crystal & symmetry & method & formation energy [eV per atom] & measured \\
\hline
tetragonal BiAsO4 & I4_1/amd & HSE06 & -1.3 & BiAsO4 (phase not stated): formation enthalpy -795.21 kJ/mol (298.15 K) \\